Simulation summary

wurtzite GaN with Sr on 8.33% of the cation sites and Ti on 8.33% of the cation sites, stress-free, one quasi-random Ga40Sr4Ti4N48 cell / DFT-PBEsol (remark: not checked against measurements) / square of the thickness-mode electromechanical coupling factor kt: 1.9 %